transition-state theory on HSE06-D3(BJ)//r2SCAN+rVV10 predicts that the reaction [C5H7O2]* + Hf(OtBu)4 → OtBu* + [C5H7O2]Hf(OtBu)3 (Hf(OtBu)4 = tetrakis(tert-butoxo)hafnium) at a full inhibitor layer of acetylacetone (enol) (bound by Hacac + NH2* → C5H7O2* + NH3; 3.4 per nm²), less one molecule per cell, on amorphous Si<sub>3</sub>N<sub>4</sub> with 4.3×10¹⁴ cm⁻² NH<sub>2</sub> and 4.3×10¹⁴ cm⁻² NH (1.16 nm² surface unit cell, gas-phase pressure of 10 Pa) (remark: not checked against measurements; crowded by its periodic images; from a constrained structure, not a true saddle; its edge-sharing tetrahedra may be unusually reactive; one patch of a glass that a learned potential made; the slab has a lower form; with estimated vibrations) has a log k (base 10, k in s⁻¹) for the surface reaction from the adsorbed state at 250 °C of -38.5.